Computed values

lead monoselenide in P3m1 by mBEEF → calculated bandgap 0.5 eV; vs experiment: PbSe (cubic, Fm-3m): band gap = 0.28 eV